- P-doped silica glass (PSG, atomic P/Si = 1/8, Si₃₂P₄O₇₄ supercell), reaction P=O + NH3 → P(NH2)-OH of one molecule with one P=O bond, at one 1.46 Å bond picked as typical, with the attacked P bonded to O at 1.46, O at 1.55, O at 1.57 and O at 1.58 Å, and the double bond's O to 1 P: PBE0-D3(BJ) on r²SCAN+rVV10 geometries (remark: barely checked against measurements; the glass is a bond-switching model; other bonds change too; probably about 0.2 eV too low, to judge by coupled cluster on molecules; includes the molecule's move from another atom, where it may react more easily) activation energy relative to the molecule's lowest-energy state next to the bond 1.69 eV
- gas-phase ligand-exchange reaction Si(OCH₃)₄ + Al(CH₃)₃ → Si(CH₃)(OCH₃)₃ + Al(CH₃O)(CH₃)₂: ωB97X-D3(BJ) d(Si-O) for the reacting bond of reactant 1 1.63 angstrom, BO_Mayer(Si–O) of the reacting bond in reactant 1 1.21, Si Hirshfeld charge (first reactant) 0.55 e, bond distance d(Al–C) (reactant 2, reacting bond) 1.96 angstrom, Mayer bond order of the second reactant's reacting aluminum–carbon bond 1.05, Hirshfeld atomic charge q(Al) in the second reactant 0.59 e
- O diffusion along the coincidence interface of Rh(111) with two sheets of graphene, matched at 13:16 surface cells, rotated by 13.9°, graphene strained by -1.6% and -1.6%: r²SCAN+rVV10 (remark: the same calculation in r2SCAN missed its lab check; an idealized interface) energy of substitutional O above the most favourable O configuration there 1.63 eV, interstitial O energy relative to the most stable O site there 0.00 eV
- rs-GaN with 18.8% Ti and 6.25% charge-compensating vacancies on the cation sites, stress-free, one quasi-random Ga36Ti9N48 cell: PBEsol (remark: not checked against measurements) a-axis length 4.226 angstrom
- amorphous SiO2 with 4.1 OH per nm², reaction [C7H17NO2Si]H* + HfCl4 → [C7H17NO2Si]HfCl3* + HCl at a full inhibitor layer of (3-aminopropyl)triethoxysilane (bound by APTES + H* → SiC7H18NO2* + C2H6O; 1.4 per nm²), 1.45 nm² cell, gas at 10 Pa: transition-state theory on optB88-vdW//r²SCAN+rVV10 (remark: not checked against measurements; from a constrained structure, not a true saddle; one patch of a glass that a learned potential made; the products lie above the transition state; the slab has a lower form; with estimated vibrations) log10 of net reaction events per site per second at 150 °C, disregarding competing reactions -3.6, log10 of net reaction events per site per second at 250 °C, disregarding competing reactions -2.7, log10 of net reaction events per site per second at 350 °C, disregarding competing reactions -2.3
- amorphous HfO₂ with 6.7 OH groups/nm², N atom (in C11H24HfN3; bonded to 2 C and Hf; one of 2 alike) of reacted HfCp(NMe2)3 (split into C9H17HfN2 (on O) and C2H7N (with H from the slab, with no bond to the surface)), coverage 0.84 per nm²: PBEsol ΔSCF on r²SCAN+rVV10 geometries (remark: its lab check passed, but had no case like this; one small patch, and a learned potential made the glass; other products may be lower) N 1s core ionization energy (relative to the vacuum level of the surface with no adsorbate, calibrated using one experimental peak) 401.51 eV
- gas-phase ligand-exchange reaction Ni(CH₂CHCH₂)₂ + AlCl₃ → Ni(CH₂CHCH₂)Cl + Al(CH₂CHCH₂)Cl₂: transition-state theory with Eckart tunneling on r²SCAN-D4//ωB97X-D3(BJ) (remark: not checked against measurements; in ωB97M-V at 300 °C it's limited by the products' separation, so only an upper bound; a lower saddle may exist; overstated, as the saddle lies below the reactants) log10 rate constant (cm3 molecule-1 s-1, 100 °C, high-P limit) -24.4, log10 rate constant (cm3 molecule-1 s-1, 200 °C, high-P limit) -20.7, log10 rate constant (cm3 molecule-1 s-1, 300 °C, high-P limit) -18.3, log10 rate constant (cm3 molecule-1 s-1, 400 °C, high-P limit) -16.7
- the aqueous conversion of [Co(H2PO4)(H2O)5]²⁺ (octahedral, singlet, ligand bound by 1 phosphoryl O, protonated at phosphoryl O ×2) to [Co(H3PO4)(OH)(H2O)4]²⁺ (octahedral, quintet, ligand bound by 1 phosphoryl O, protonated at phosphoryl O ×3), balanced by liquid water; ligand, in any protonation state: phosphate: ωB97M-V/SMD//B3LYP-D4 with no outer waters (remark: not checked against measurements) ΔG° at 25 °C 39.4 kJ mol⁻¹